Calculated properties

monoclinic hafnium oxide in P2_1/c, Co at an interstitial site (Co_i), total magnetic moment 2 μB for q = +1 and 1 μB for q = 0, metastable configuration at q = 0 / DD-r²SCAN + one-dimensional multiphonon theory with HSE06 coupling (remark: a lower electronic state was found; the carrier changes its orbital on the way; from an extrapolated curve; near or past the s-wave limit, so it only shows fast capture; such values missed their lab check badly, and real capture can be far faster) / direct MPE electron capture cross section at 300 K (initial charge +1) 3.3e-13 cm²
Al7BN8 in Cm, Sn on the B site (Sn_B), ordered alloy / r²SCAN with HSE06 band edges (remark: such peaks were too low in GaN; this method missed its lab check on levels) / PL peak position for radiative hole capture by the -1 charge state 2.10 eV